DFT results

TaPtSe₄ (space group P2/m, monoclinic); LDA; near-Fermi-level density of states (DOS, window half-width ≈ 0.2 eV): 0.553 states/eV per atom
RuAl₂Co (space group Fm3̄m, cubic), P = 20 GPa; PBE; near-Fermi-level density of states (DOS, window half-width ≈ 0.2 eV): 0.456 states/eV per atom; average electron speed at the Fermi level: 5.122 10⁵ m/s
Au₃In₂Ag (space group C2/m, monoclinic), P = 4 GPa; rev-vdW-DF2 (remark: doubtful: it relaxed to a cell whose proportions differ from the given one's by over 8%); near-Fermi-level density of states (DOS, window half-width ≈ 0.2 eV): 0.272 states/eV per atom
bcc tungsten; PBE; near-Fermi-level density of states (DOS, window half-width ≈ 0.2 eV): 0.459 states/eV per atom; average electron speed at the Fermi level: 8.259 10⁵ m/s; isotropic shear modulus μ (Hill approximation): 157.2 GPa; Hill Young's modulus EH: 403.6 GPa; stiffness matrix element C11: 526.8 GPa; stiffness matrix element C12: 202.6 GPa; vs measured: shear modulus 150 GPa (approximate), Young's modulus 390 GPa (fibre, tensile), C11 533 GPa (bcc), C12 198 GPa (bcc)
niobium disulfide, nanosheet; GFN1-xTB (tight binding); near-Fermi-level density of states (DOS, window half-width ≈ 0.2 eV): 1.474 states/eV per atom
NbSn₂S₆ (space group P3̄m1, trigonal), P = 2 GPa; r2SCAN+rVV10; near-Fermi-level density of states (DOS, window half-width ≈ 0.2 eV): 0.254 states/eV per atom
ZrHf3Si4 (space group Pmm2), at 12 GPa; r²SCAN; near-Fermi-level density of states (DOS, window half-width ≈ 0.2 eV): 0.374 states/eV per atom
GeBiSbTe4 (space group R3m), +1.6% biaxial strain in the (0001) plane; rev-vdW-DF2 (remark: doubtful); near-Fermi-level density of states (DOS, window half-width ≈ 0.2 eV): 0.202 states/eV per atom